Simulation summary

Compound; Symmetry; Case; Theory; Remark; Result; measured
RbH3O2; No. 9; selenium-on-oxygen substitution (3-fold site), 1 out of 12; SevenNet-0 (machine-learned potential); -; substitution energy 1.91 eV; -
lithium oxide LiO2; No. 61; (001) surface plane, slab thickness = 7.4 Å; vdW-DF3-opt1; -; calculated band gap 0.48 eV; -
CdZn4S4Se; I-4m2; (100) surface, 3.9 Å film; HISS; -; calculated band gap 3.87 eV; -
Ca3GeN3; No. 148; phosphorus-on-nitrogen substitution, 1 out of 12; RS-DDH; -; "calculated widest gap near the Fermi level 1.508 eV; calculated gap between filled and empty levels 1.508 eV"; -
La2ScRh4Ge3; C222; As substituting for Ge (5-fold site), 1 in 9; MACE-MPA-0 (machine-learned potential); -; substitution energy -0.29 eV; -
lanthanum platinum palladium boride La2Pt2Pd4B; No. 139; -; MACE-MPA-0 (machine-learned potential); -; formation energy -0.83 eV per atom; -
calcium aluminum germanide CaAl3Ge; No. 1; -; DFT-LDA; doubtful: it includes the strain energy of another functional's geometry; formation energy -0.27 eV per atom; -
At; No. 64; two-dimensional (2D) nanosheet, 1-layer; r2SCAN+D3(BJ); -; ionization potential 5.93 eV; -
WMo2Co2 intermetallic; No. 107; (110) surface plane, slab thickness = 4.4 Å; DFT (PBEsol); -; surface energy 2.71 J/m²; -
cesium palladium mercury bromide Cs2PdHgBr6; No. 139; neutral palladium vacancy defect, 40-atom supercell; WC; -; "net spin moment of the cell 2 μB; largest spin moment on one atom 0.432 μB"; -
SnY4SbSe2; No. 10; -; DFT-LDA; -; formation energy -1.51 eV per atom; -
Co4PdAl5; P4/mmm; (110) surface, 7.9 Å film; DFT (PBEsol); -; work function 4.93 eV; -
nickel aluminum boride NiAl2B2; No. 127; -; HSE12+SOC; -; density of states within about 0.4 eV of the Fermi level 0.179 states/eV per atom; -
yttrium palladium silicide Y2Pd5Si2; No. 123; tin-on-silicon substitution, 1 out of 8; r2SCAN meta-GGA; -; density of states within about 0.4 eV of the Fermi level 0.330 states/eV per atom; -
PdAu2Sn6 intermetallic; No. 12; (100) surface plane, slab thickness = 5.0 Å; HSE12s; -; density of states within about 0.2 eV of the Fermi level 0.418 states/eV per atom; -
γ′-Ni3Al; Pm-3m; (311) surface, 6.4 Å film; HSEsol; -; "density of states within about 0.2 eV of the Fermi level 0.271 states/eV per atom; spin polarisation near the Fermi level 26.91 %; largest spin moment on one atom 0.874 μB"; -
La2PdAl6 intermetallic; -; slab model of the (10-10) surface, ~10 Å thick, indexed on the ordered crystal's axes, outermost Al replaced by Ga; r2SCAN meta-GGA; -; work function 3.05 eV; -
Ru2FeAl; R-3m; Co substituting for Fe, 1 in 8; vdW-DF2; -; "density of states within about 0.4 eV of the Fermi level 0.813 states/eV per atom; spin polarisation near the Fermi level 3.79 %; net spin moment of the cell 2.698 μB; largest spin moment on one atom 2.541 μB"; -
lutetium oxide Lu2O3; No. 167; -; HISS; -; calculated band gap 6.70 eV; Lu2O3 (Ia-3): band gap 5.5 eV
copper silicide Cu2Si; No. 189; (10-10) surface plane, slab thickness = 4.0 Å; r2SCAN meta-GGA; doubtful; density of states within about 0.2 eV of the Fermi level 0.475 states/eV per atom; -
ordered InAs0.4Sb0.6; No. 8; -; vdW-DF2; -; calculated band gap 0.00 eV; "InAs0.4Sb0.6 (alloy, F-43m): optical gap 0.1 eV (298 K, approximate composition of gap minimum; may be raised by Moss-Burstein shift, optical absorption)"
rubidium yttrium scandium sulfide Rb2YScS4; No. 164; -; DFT (PBEsol); -; "hole mass (harmonic mean over directions) 0.622 m_e; shear modulus (Hill average) 29.59 GPa; Young's modulus (Hill average) 73.79 GPa; elastic constant C11 88.34 GPa; elastic constant C12 30.39 GPa"; -
Mg3WRh4; I4/mmm; (100) surface, 10.9 Å film; r2SCAN+D3(BJ)-ATM; -; work function 4.44 eV; -
BaSrGeS4; P21/m; -; HSE06 hybrid DFT; -; "calculated widest gap near the Fermi level 3.568 eV; calculated gap between filled and empty levels 3.568 eV"; -
Zr3RhNiAuZn3; P3; neutral Au-on-Zn antisite, 27-atom cell; r2SCAN meta-GGA; -; density of states within about 0.4 eV of the Fermi level 0.624 states/eV per atom; -
Cu2GeSSe2; No. 36; -; r2SCAN meta-GGA; doubtful; hole mass (harmonic mean over directions) 1.022 m_e; -
In3Ga3Se8; R-3m; neutral Ga vacancy (6-fold site), 28-atom cell, from the pure elements; MS-B86bl; doubtful: it includes the strain energy of another functional's geometry; formation energy -0.48 eV; -
tin bismuth phosphide Sn4Bi2P; No. 166; -; MACE-MPA-0 (machine-learned potential); -; formation energy 0.06 eV per atom; -
gamma-Ti3O5; No. 15; bismuth-on-titanium substitution (site 1 of 2), 1 out of 12; PBEsol+DMFT; -; "largest lasting moment of a d shell in the paramagnet 0.350 μB; largest instantaneous moment of a d shell 1.312 μB"; -
Zn4Mg4S5Te3; No. 156; neutral tellurium self-interstitial, 64-atom supercell; HSE06 hybrid DFT; -; largest shift of a host atom 1.393 Å; -
MgY2Ag; P4/mmm; (110) surface, 13.0 Å film; r2SCAN meta-GGA; -; work function 3.52 eV; -
Pt2Co5Rh3Ni6 intermetallic; No. 5; -; r2SCAN meta-GGA; -; "density 11.59 g/cm³; mean distance to the nearest neighbour 2.484 Å; lattice constant a 5.150 Å; lattice constant b 20.52 Å; lattice constant c 4.464 Å; β of the conventional cell 125.2 °"; -